crystal; case; theory; remark; result
acetylacetonate complex Ir(acac)(CO)2* splitting into Ir(acac)(CO)* and CO* on Ir(211) precovered to 4.4 Al per nm²; 1.82 nm² cell, acac: acetylacetonate; optB88-vdW//rev-vdW-DF2; "the same calculation in rev-vdW-DF2 missed its lab check on clean surfaces' barriers; an adsorbed state may be short-lived; only an estimate, as no saddle converged"; barrier height from the adsorbed reactant to the transition state 1.05 eV
the reaction Ru(cymene)(chd)* → Ru(cymene)* + chd* on Ru(10-15) precovered with 5.9 O per nm²; 1.69 nm² cell, chd: 1,3-cyclohexadiene, cymene: p-cymene; optB88-vdW//rev-vdW-DF2; "the same calculation in rev-vdW-DF2 missed its lab check on clean surfaces' barriers; the layer rearranges into a higher form than its reference, and a lower one may exist; an adsorbate's ring lies on the surface, and has nearly left its metal; an adsorbed state may be short-lived; it may split as it lands; the barrier may be far too high, as the path may not begin at the reactant's lowest pose; the search may have missed a lower arrangement of the layer"; barrier height from the adsorbed reactant to the transition state 0.53 eV
reaction Rh(hfac)(CO)2* → Rh(hfac)(CO)* + CO* on Rh(211) precovered with 5.6 CH3 per nm²; 1.78 nm² cell, hfac: hexafluoroacetylacetonate; r2SCAN+rVV10//rev-vdW-DF2; "the same calculation in rev-vdW-DF2 missed its lab check on clean surfaces' barriers; the slab's lower magnetic state isn't used"; "barrier height from the adsorbed reactant to the transition state 0.35 eV; energy of the activated complex relative to the reactant in the gas phase -2.31 eV; E_TS(covered) − E_TS(clean), both relative to the gas phase 2.33 eV"